Computed values

ordered Ba$_{0.5}$Sr$_{0.5}$ZnO$_2$ in Amm2, No. 38 by WC (remark: doubtful: the cell and its end members may not have kept one structure) => energy of mixing from BaZnO2 and SrZnO2 in the Cmcm structure 9.358 meV/atom